Task: estimate the DFT-r2SCAN result for ordered Mo2.5W0.5Al4 in Amm2.
Answer: average distance from Mo to its 14 nearest neighbors 2.876 angstrom